Computed values

crystal, case, theory, remark, mean distance from Si in the third atomic layer to its bonded host neighbours [Å]
pristine GaAs(110) surface with +3.0% strain applied in the surface plane, "neutral Si atom on Ga's site, 1.44 nm² cell", r²SCAN+rVV10, includes a rearrangement of the surface, 2.42